First-principles data

Compound, Space group, System, measured, Theory, Result
MgZn₂O₃, "Cc, monoclinic", -, -, optB88-vdW, hole mass (harmonic mean over directions) 0.767 m_e
ordered In₀.₅Al₀.₅Sb, "P3m1, trigonal", under biaxial strain of +1% in the (0001) plane, -, PBEsol, lattice constant a 4.514 Å; lattice constant c 7.326 Å; density 4.948 g/cm³; mean distance to the nearest neighbour 2.720 Å; shortest distance from Sb to its first shell of neighbours 2.678 Å; longest distance from Sb to its first shell of neighbours 2.827 Å
α-anhydrous magnesium chloride, -, under biaxial strain of +2.4% in the (0001) plane, -, PBE+D3(BJ), "energy relative to the unstrained cell 6.381 meV/atom; mean in-plane stress, positive in tension 1.892 GPa"
Fe6PtNi5, P4/mmm, "+1.6% uniaxial strain along [110], other dimensions held", -, PBE, mean distance to the nearest neighbour 2.528 Å; shortest distance from Ni to its first shell of neighbours 2.522 Å; longest distance from Ni to its first shell of neighbours 2.593 Å
CdZnSSe, "P3m1, trigonal", under biaxial strain of -1.5% in the (112̄0) plane, -, MACE-MPA-0 (machine-learned potential), "energy relative to the unstrained cell 3.053 meV/atom; mean in-plane stress, positive in tension -1.297 GPa"
Cd₃Se₂Te, "Cmc2₁, orthorhombic", -1.2% uniaxial strain parallel to [100], -, r²SCAN, calculated smallest direct gap 1.093 eV
Gd2Pd2Sn, P4/mbm, -, -, PBE+U, magnetic moment 2.92 μB/atom
Td-tantalum iridium tetratelluride, -, "+2% equibiaxial strain in (001), other strain components zero", -, r2SCAN+D3(BJ), "energy relative to the unstrained cell 7.709 meV/atom; mean in-plane stress, positive in tension 2.075 GPa"
Ca₂WTeO₈, "I4̄, tetragonal", -, -, r²SCAN, electron effective mass 1.17 m_e
scandium orthoaluminate, "R32, rhombohedral", under biaxial strain of -0.75% in the (112̄0) plane, -, rigid-ion Morse (force field), "energy relative to the unstrained cell 1.437 meV/atom; mean in-plane stress, positive in tension -3.051 GPa"
LiCuIBr, P3m1, -, -, PBEsol, calculated band gap 1.74 eV
K2TaNbO6, R3m, -0.75% biaxial strain in the (0001) plane, -, LDA, lattice constant a 5.539 Å; lattice constant c 13.77 Å; density 6.103 g/cm³; strain normal to the (0001) plane 0.554 %
Cu₄GaVO₈, "I4̄m2, tetragonal", -, -, AM05, density of states within about 0.4 eV of the Fermi level 0.420 states/eV per atom; spin polarisation near the Fermi level -14.50 %; largest spin moment on one atom 0.378 μB
alpha-B, R-3m, -, "B (amorphous): smallest direct gap = 2.08 eV (298 K, onset of direct absorption, tentative assignment, 0.37 um film, optical absorption)", PBE, calculated smallest direct gap 1.762 eV
TiTaW₂Mo₄, "R3̄m, rhombohedral", under biaxial strain of -0.5% in the (0001) plane, -, PBEsol, "density of states within about 0.2 eV of the Fermi level 0.605 states/eV per atom; energy relative to the unstrained cell 0.964 meV/atom; mean in-plane stress, positive in tension -1.820 GPa"
CoCu3, Cmmm, -, -, PBE, density of states within about 0.2 eV of the Fermi level 0.681 states/eV per atom; mean Fermi velocity 3.441 10⁵ m/s; spin polarisation near the Fermi level -48.66 %; largest spin moment on one atom 1.332 μB